Simulation summary

According to r2SCAN, Co2FeAl [P4/mmm] has a Co 3d PDOS at EF (states/eV/Co atom) of 0.19, a Fe 3d PDOS at EF (states/eV/Fe atom) of 0.081 and an Al 3p PDOS at EF (states/eV/Al atom) of 0.15. At the r2SCAN level, Ca4Pd2AgAu [R-3m] shows an average Bader charge of Ca of 1.35 e, an average Bader charge of Pd of -1.44 e, an average Bader charge of Ag of -1.07 e and an average Bader charge of Au of -1.45 e. According to r2SCAN, Ga2CuAgSe4 [I-4, No. 82] has an electron band mass of 0.10 m0. According to r2SCAN, AlGa5 [I4/mcm, No. 140] has a computed Eg of 0.00 eV.